cubic cadmium telluride (CdTe) (space group F-43m), under equibiaxial tensile strain in the (100) plane, relaxed along the normal by r²SCAN (remark: past the first instability in r2SCAN) → mean in-plane Cauchy stress at a biaxial strain of 20% 6.28 GPa, mean in-plane Cauchy stress at a biaxial strain of 22% 7.01 GPa, mean in-plane Cauchy stress at a biaxial strain of 24% 7.60 GPa, mean in-plane Cauchy stress at a biaxial strain of 25% 7.73 GPa, mean in-plane Cauchy stress at a biaxial strain of 26% 7.76 GPa
rhombohedral lithium tantalate (LiTaO3) (space group R3c), structure type LiNbO3, equal biaxial tensile strain parallel to (0001), stress-free along the normal by PBEsol (remark: past the first instability in r2SCAN) → mean in-plane Cauchy stress at a biaxial strain of 8% 11.6 GPa, mean in-plane Cauchy stress at a biaxial strain of 9.3% 11.6 GPa, mean in-plane Cauchy stress at a biaxial strain of 10% 11.6 GPa, mean in-plane Cauchy stress at a biaxial strain of 11% 11.4 GPa, mean in-plane Cauchy stress at a biaxial strain of 12% 13.0 GPa
cubic silicon carbide (SiC) (space group F-43m), under equibiaxial tensile strain in the (111) plane, relaxed along the normal by r²SCAN → mean in-plane Cauchy stress at a biaxial strain of 0.8% 4.79 GPa, mean in-plane Cauchy stress at a biaxial strain of 2% 11.3 GPa, mean in-plane Cauchy stress at a biaxial strain of 4% 20.8 GPa, mean in-plane Cauchy stress at a biaxial strain of 6% 28.4 GPa, mean in-plane Cauchy stress at a biaxial strain of 8% 34.5 GPa, mean in-plane Cauchy stress at a biaxial strain of 10% 39.2 GPa
cubic ruthenium metal (Ru) (space group Fm-3m), under equibiaxial tensile strain in the (100) plane, relaxed along the normal by PBEsol → mean in-plane Cauchy stress at a biaxial strain of 0.8% 3.98 GPa, mean in-plane Cauchy stress at a biaxial strain of 2% 9.66 GPa, mean in-plane Cauchy stress at a biaxial strain of 4% 18.6 GPa
cubic cobalt aluminide (CoAl) (space group Pm-3m), under equibiaxial tensile strain in the (100) plane, relaxed along the normal by r²SCAN (remark: run without spin, though a magnetic state lies lower at the highest stress; past the first instability in r2SCAN) → mean in-plane Cauchy stress at a biaxial strain of 18% 35.6 GPa, mean in-plane Cauchy stress at a biaxial strain of 20% 35.8 GPa, mean in-plane Cauchy stress at a biaxial strain of 22% 35.2 GPa, mean in-plane Cauchy stress at a biaxial strain of 24% 34.3 GPa